| Crystal | Space group | Functional | E_f [eV/atom] | observed |
|---|---|---|---|---|
| rock-salt PbSe | Fm3̄m | r2SCAN | -0.7 | formation enthalpy -24.6 kcal/mol (clausthalite) |
| MnTiB₃C | Pbam | PBE | -0.4 | - |